DFT results

According to HSE06, monoclinic praseodymium aluminium borate (remark: 4f levels left out) has a computed lowest direct bandgap of 6.83 eV.
According to r2SCAN, CaIr2Ge4 (space group Pnma) has an enthalpy of formation of -0.51 eV/atom.
At the r2SCAN level, SrLaAuO3 (space group Cmcm) shows a mean net atomic charge of Sr from Bader analysis of 1.59 e, a mean net atomic charge of La from Bader analysis of 2.10 e, a mean net atomic charge of Au from Bader analysis of 0.16 e and a mean net atomic charge of O from Bader analysis of -1.28 e.
At the r2SCAN level, Sr3(SeO3)2Cl2 (space group C2) shows an electric field gradient (EFG) Vzz at selenium nuclei of -35.9 ×10²¹ V/m², a Se quadrupolar asymmetry parameter ηQ of 0.12, an electric field gradient (EFG) Vzz at chlorine nuclei of -2.38 ×10²¹ V/m², a Cl quadrupolar asymmetry parameter ηQ of 0.71, an abs(CQ) for Cl of 4.70 MHz and a highest Cl NQR frequency of 2.54 MHz.
At the HSE06 level, Cs2CuSbBr6 (space group Fm-3m) shows a computed energy band gap of 1.14 eV.
According to r2SCAN, Mg3CuGe2 (space group Pnma) has a ρλ figure of merit along the worst transport axis of 28.5 ×10⁻¹⁶ Ω m².
According to r2SCAN, Rb2Li2PbO4 (space group C2/m) has an O 2p orbital occupancy per atom of 5.2 and a VBM-referenced center of mass of the occupied O 2p partial DOS of -1.11 eV.
At the r2SCAN level, AgAl4 (space group I4/m) shows an imaginary part of the interband dielectric function at 0.5 eV of 112, an imaginary part of the interband dielectric function at 0.75 eV of 82, an imaginary part of the interband dielectric function at 1 eV of 54, an imaginary part of the interband dielectric function at 1.25 eV of 32, an imaginary part of the interband dielectric function at 1.5 eV of 23 and an imaginary part of the interband dielectric function at 2 eV of 25.
At the r2SCAN level, CoNiIr2 (space group C2/m) shows an average interband ε₂ between 800 and 2500 nm of 66.
According to r2SCAN, Ti3Ga7 (space group C2/m) has a N_3d(EF) of Ti in states/(eV·Ti atom) of 0.98, a N_4s(EF) of Ga in states/(eV·Ga atom) of 0.041 and a N_4p(EF) of Ga in states/(eV·Ga atom) of 0.14.
At the r2SCAN+rVV10 level, C18H24Au2Cl2N8P2 (space group P-1) shows a shear modulus G of 3.3 GPa, an elastic modulus of 9.1 GPa, a negative ratio of transverse to axial strain of 0.38, a theoretical density of 2.40 g/cm^3, a bulk modulus of elasticity of 12.0 GPa and a Ranganathan–Ostoja-Starzewski anisotropy index of 3.5.
At the HSE06 level, HfRu3C (space group Pm-3m) shows a computed energy band gap of 0.00 eV.
According to r2SCAN, Ca4LaPd5 (space group P4/mmm) has an enthalpy of formation of -0.69 eV/atom.
At the r2SCAN level, BaY3(BO3)4 (space group R32) shows a density of states at the Fermi level of 0.46 per eV per atom.
At the r2SCAN level, CsPdRu2O8 (space group C2/m) shows an electric field gradient (EFG) Vzz at cesium nuclei of -10.7 ×10²¹ V/m², a Cs quadrupolar asymmetry parameter ηQ of 0.51, an abs(CQ) for Cs of 0.888 MHz, a highest Cs NQR frequency of 0.185 MHz, an electric field gradient (EFG) Vzz at ruthenium nuclei of 5.66 ×10²¹ V/m² and a Ru quadrupolar asymmetry parameter ηQ of 0.65.
At the r2SCAN level, Sc4Ag3Sn (space group P4/mmm) shows a N_3d(EF) of Sc in states/(eV·Sc atom) of 1.14, a N_4d(EF) of Ag in states/(eV·Ag atom) of 0.076, a N_5s(EF) of Sn in states/(eV·Sn atom) of 0.014 and a N_5p(EF) of Sn in states/(eV·Sn atom) of 0.18.
According to r2SCAN, CaLa6Mg (space group C2/m) has a stiffness coefficient c11 of 41.1 GPa, a stiffness coefficient c12 of 14.6 GPa, a stiffness coefficient c13 of 9.4 GPa, a stiffness coefficient c22 of 30.1 GPa, a stiffness coefficient c23 of 16.0 GPa and a stiffness coefficient c33 of 36.9 GPa.
At the r2SCAN level, U2RhIn8 (space group P4/mmm) shows a magnetic moment per atom of 0.00 Bohr magnetons per atom.
According to r2SCAN, PtAg3 (space group C2/m) has a CIE L* of 81, a CIE a* of 2, a color parameter b* of 4 and a C* (CIELAB color) of 4.
At the r2SCAN+rVV10 shifted to the HSE06 gap level, AgPd2AuF8 (space group P-1) shows a computed excess of the optical onset over the energy gap of 0.11 eV, an optical absorption edge at 10 μm⁻¹ (direct transitions only) of 1.26 eV and an ideal solar cell efficiency for a 0.5 μm thick absorber with direct absorption only of 29.3 %.
According to r2SCAN, La2CoAl8 (space group P4/mmm) has an optical absorption per unit volume of a small spherical particle in water between 400 and 700 nm of 11 μm²/μm³ and an optical absorption per unit volume of a small spherical particle in water between 700 and 1350 nm of 4.0 μm²/μm³.
At the r2SCAN+rVV10 level, Pd3P2Se6S2 (space group P-3m1) shows a formation energy relative to the convex hull of 13 meV/atom, an E_coh per atom of 3.59 eV/atom and a theoretical density of 4.69 g/cm^3.
According to r2SCAN, Zr3RuIr2Ga3 (space group P-62m) has an unscreened plasma frequency of 2.57 eV, a r.m.s. Fermi speed of 2.71 ×10⁵ m/s, a λ × ρ0 of 24.4 ×10⁻¹⁶ Ω m², a lowest plasma frequency ωp of 2.14 eV, a largest principal plasma frequency of 2.77 eV and a ρ × λ (best axis) of 21.2 ×10⁻¹⁶ Ω m².
At the r2SCAN+rVV10 level, Tl2NpBr2Cl4 (space group C2/m) shows a magnitude of the spin contribution to the neptunium magnetic moment in the presence of SOC of 2.72 Bohr magnetons.